compound	space group	case	theory	remark	result	lab value
CaCrCoC2	I-4m2	spins up-up-down	r²SCAN	doubtful	largest atomic spin magnetic moment 1.212 Bohr magnetons; E − E(FM start) 11.06 meV per Cr atom	-
ScMn2Ga5	I4/mmm, No. 139	ferromagnetic (100) sheets with alternating magnetization	GGA-PBEsol	-	density of states within about 0.4 eV of the Fermi energy 0.675 states/eV per atom; largest atomic spin magnetic moment 2.358 Bohr magnetons; energy referenced to the solution from a ferromagnetic initial guess 205.4 meV per Mn atom	-
GaAl3As4	P-43m	-	GGA-PBEsol	doubtful	mean electronic dielectric constant ε∞ 10.54; n∞ (orientational average) 3.246	Al0.75Ga0.25As (alloy, F-43m): refractive index = 3.08 (film, at 1310 nm, m-line grating coupling)
C12H8Br2AuN4	P-1	at 7.5 GPa	MS-PBEl	doubtful: the average over energy may be far from the value at the Fermi level itself, and can even change the other way	density of states within about 0.4 eV of the Fermi energy 0.103 states/eV per atom	-
C7H9NO2Se	P1	+1.2% uniaxial strain along [001]	r2SCAN+D3(BJ)	doubtful: the cell isn't fully relaxed	calculated energy band gap 4.37 eV	-
ZnHg2S3	Cc	-	SevenNet-0 (machine-learned potential)	-	V/N 24.6 Å3/atom	-
C2HgN2O2	C2/m, No. 12	-	DFT-LDA	doubtful: it includes the strain energy of another functional's geometry	heat of formation -0.38 eV atom⁻¹	-
NiSe2	P-3m1	-	HSE06+D3(BJ)	-	calculated energy band gap 0.00 eV	-